Calculated properties

formula	case	method	remark	oxygen-17 quadrupolar coupling C_Q [MHz]	quadrupolar asymmetry parameter ηQ
glassy InGaZnO4	O atom (bonded to 2 Ga and 1 Zn; 2.90 Å from the defect) at an O vacancy holding two H (charge 0; as two H on metals; the missing O was bonded to 1 Ga and 3 Zn; nearest metals Zn at 1.7 Å, Zn at 1.9 Å, Zn at 2.5 Å, Ga at 3.1 Å and In at 3.4 Å)	r²SCAN	such values missed their lab check; a learned potential made the glass; the sign means little, as η is near 1	4.77	0.91